crystal, symmetry, case, method, remark, result
YSc₃O₆, "P2₁/m, No. 11", scandium self-interstitial (Scᵢ), r2SCAN with HSE06 band edges, further charges may be stable, (3+/2+) level relative to the valence band maximum 3.31 eV; (3+/2+) level's depth below the conduction band minimum 0.96 eV
LiSr₂(CN₂)Br₃, "Fd3̄m, No. 227", nitrogen vacancy (V_N), HSE06, -, (1+/0) level relative to the valence band maximum 4.29 eV; (1+/0) level's depth below the conduction band minimum 0.93 eV; (0/1-) level relative to the valence band maximum 4.62 eV; (0/1-) level's depth below the conduction band minimum 0.60 eV; (1-/2-) level relative to the valence band maximum 5.04 eV; (1-/2-) level's depth below the conduction band minimum 0.18 eV
Al₂GeSe, "I4̄2d, No. 122", germanium self-interstitial (Geᵢ), r2SCAN with HSE06 band edges, -, (2+/1+) level relative to the valence band maximum 0.74 eV; (2+/1+) level's depth below the conduction band minimum 1.07 eV; (1+/0) level relative to the valence band maximum 1.02 eV; (1+/0) level's depth below the conduction band minimum 0.79 eV; (0/2-) level relative to the valence band maximum 1.66 eV; (0/2-) level's depth below the conduction band minimum 0.15 eV
In₇GeIrO₈, "F4̄3m, No. 216", "oxygen vacancy (V_O), site 16e at 0.6 0.6 0.6", r2SCAN with HSE06 band edges, -, (2+/0) level relative to the valence band maximum 1.20 eV; (2+/0) level's depth below the conduction band minimum 0.19 eV
MgZn3O4, Pmn21, "Cl on O's site, site 2a at 0 0.17 0.62", HSE06, -, (1+/0) level relative to the valence band maximum 3.15 eV; (1+/0) level's depth below the conduction band minimum 0.06 eV
MgAgAs-type ScAuSn, -, gold self-interstitial (Auᵢ), r2SCAN with HSE06 band edges, -, (0/1-) level relative to the valence band maximum 0.06 eV; (0/1-) level's depth below the conduction band minimum 0.25 eV
cubic Sc2O3, Ia-3, Zr on Sc's site next to a vacancy of Sc, HSE06, the host may rearrange around Zr_Sc–v_Sc(+2); the host may rearrange around Zr_Sc–v_Sc(+1), (2+/1+) level relative to the valence band maximum 0.68 eV; (2+/1+) level's depth below the conduction band minimum 5.02 eV
MgO, Fm-3m, vacancy of O next to interstitial H, r²SCAN, the atom fills the vacancy; at or just beyond a band edge in HSE06, (1+/1-) level relative to the valence band maximum 5.82 eV
Bi₃InO₆, "R3̄, No. 148", hydrogen in an interstitial position (Hᵢ), DD-RSH-CAM, -, (1+/1-) level relative to the valence band maximum 3.23 eV; (1+/1-) level's depth below the conduction band minimum 0.77 eV
Lu₃B₅O₁₂, "Pmna, No. 53", "oxygen vacancy (V_O), site 4h at 0 0.24 0.07", HSE06, further charges may be stable, (2+/0) level relative to the valence band maximum 4.23 eV; (2+/0) level's depth below the conduction band minimum 2.94 eV
YPSe₃S, "P1̄, No. 2", sulfur vacancy (V_S), DD-RSH-CAM, further charges may be stable, (1+/0) level relative to the valence band maximum 1.01 eV; (1+/0) level's depth below the conduction band minimum 1.58 eV
chalcopyrite silver gallium telluride, -, silicon on the gallium site (Si_Ga), DD-RSH-CAM, further charges may be stable, (1+/1-) level relative to the valence band maximum 1.36 eV; (1+/1-) level's depth below the conduction band minimum 0.22 eV